Q: What does optB88-vdW//rev-vdW-DF2 give for CH3OH* → CH2OH* + H* on EtCp-precovered Ir(111) (1.9 EtCp/nm²) (supercell area of 1.61 nm²) (remark: the same calculation in rev-vdW-DF2 missed its lab check on clean surfaces' barriers)?
A: The activation energy from the adsorbed reactant is 0.81 eV and the reverse E_a relative to isolated adsorbed products is 0.76 eV.